Simulation summary

barium strontium iridium germanide (BaSrIr₂Ge₆) (No. 38) was studied in PBEsol, where its density of states within about 0.4 eV of the Fermi energy equals 0.382 states/eV per atom, its Voigt–Reuss–Hill shear modulus equals 47.81 GPa, its E_VRH equals 122.7 GPa, its highest Γ-point phonon frequency of the simulation cell equals 247.5 cm-1, its E_mix (ref. BaIrGe₃ and SrIrGe₃, both I4mm) equals 1.312 meV/atom and its Poisson's ratio (Voigt–Reuss–Hill average) equals 0.283.
ZrPtSTeSe2 (Cm) was studied in rVV10, where its density of states within about 0.4 eV of the Fermi energy equals 0.224 states/eV per atom and its E_mix (ref. ZrPtSSe₃ and ZrPtSTe₃, both Pm) equals 19.04 meV/atom.
AuZn (Pmma) (on the lattice of AuAg) was studied in HSE12, where its density of states within about 0.4 eV of the Fermi energy equals 0.251 states/eV per atom and its highest Γ-point phonon frequency of the simulation cell equals 125.3 cm-1.
Within PBEsol, AgPSe (No. 62) is found to have a density of states within about 0.4 eV of the Fermi energy of 0.162 states/eV per atom, a Voigt–Reuss–Hill shear modulus of 16.37 GPa, an E_VRH of 44.91 GPa, a Poisson's ratio (Voigt–Reuss–Hill average) of 0.372, an isotropic aggregate V_P of 3.825 km/s and a polycrystalline transverse sound velocity of 1.729 km/s.
Sr2IrPtGe6 (Amm2) was studied in HSE06, where its density of states within about 0.4 eV of the Fermi energy equals 0.258 states/eV per atom and its E_mix (ref. SrIrGe₃ and SrPtGe₃, both I4mm) equals -7.637 meV/atom.
intermetallic HfVTa₄Nb₄ (No. 2) was studied in LDA, where its density of states within about 0.4 eV of the Fermi energy equals 1.407 states/eV per atom.
LaMn₂Ge₂N (No. 65) (ε_biax = -1% in the (001) plane) was studied in HSE03, where its density of states within about 0.4 eV of the Fermi energy equals 0.420 states/eV per atom, its highest spin moment of any atom equals 3.712 Bohr magnetons, its strain-induced change in total energy equals 1.766 meV/atom and its average in-plane stress (tensile positive) equals -1.642 GPa.
Within PBEsol, intermetallic Ba₂MgInAl₆ (No. 21) is found to have a density of states within about 0.4 eV of the Fermi energy of 0.289 states/eV per atom, a Voigt–Reuss–Hill shear modulus of 34.93 GPa, an E_VRH of 85.06 GPa, a highest Γ-point phonon frequency of the simulation cell of 338.8 cm-1, an E_mix (ref. BaMgAl₃ and BaInAl₃, both I4̄m2) of -9.934 meV/atom and a Poisson's ratio (Voigt–Reuss–Hill average) of 0.217.
scandium copper rhodium silicide (Sc₂CuRh₃Si₄) (No. 21) was studied in PBEsol, where its density of states within about 0.4 eV of the Fermi energy equals 0.444 states/eV per atom, its Voigt–Reuss–Hill shear modulus equals 73.32 GPa, its E_VRH equals 191.8 GPa, its highest Γ-point phonon frequency of the simulation cell equals 517.0 cm-1, its E_mix (ref. ScRh₂Si₂ and ScCu₂Si₂, both I4/mmm) equals 19.01 meV/atom and its Poisson's ratio (Voigt–Reuss–Hill average) equals 0.308.
Within r²SCAN+rVV10, intermetallic ScCoAgZn (No. 44) is found to have a density of states within about 0.4 eV of the Fermi energy of 0.444 states/eV per atom, a spin polarization near E_F of 12.61 % and a highest spin moment of any atom of 1.612 Bohr magnetons.
intermetallic FeCo₅ (No. 189) was studied in TASK, where its density of states within about 0.4 eV of the Fermi energy equals 0.888 states/eV per atom, its spin polarization near E_F equals -74.43 % and its highest spin moment of any atom equals 2.806 Bohr magnetons.
Within HSE12s, intermetallic Lu₃ScZn₂In₂ (No. 107) is found to have a density of states within about 0.4 eV of the Fermi energy of 0.503 states/eV per atom and an E_mix (ref. Sc₂ZnIn and Lu₂ZnIn, both P4/mmm) of 5.868 meV/atom.